rutile titanium(IV) oxide in P42/mnm | LDA | total-energy difference E − E_P63/mmc: -227.7 meV/atom
chromium(III) nitride in P63mc | TPSS (remark: doubtful: it includes the strain energy of another functional's geometry) | total-energy difference E − E_P63/mmc: -0.53 meV/atom
vanadium aluminium carbide in R3m | BLYP (remark: doubtful: it includes the strain energy of another functional's geometry) | total-energy difference E − E_P63/mmc: 14.27 meV/atom
Pd in Fm-3m | GFN1-xTB (tight binding) | total-energy difference E − E_P63/mmc: -14.10 meV/atom
strontium dichloride in P-3m1 | RPA@r2SCAN | total-energy difference E − E_P63/mmc: -71.98 meV/atom
Cu2Ag in I4/mmm | PET-OMat-S (machine-learned potential) | total-energy difference E − E_P63/mmc: -98.26 meV/atom
Mn3Sn in Fm-3m | AM05 (remark: not the ground state; doubtful: it includes the strain energy of another functional's geometry) | total-energy difference E − E_P63/mmc: 78.55 meV/atom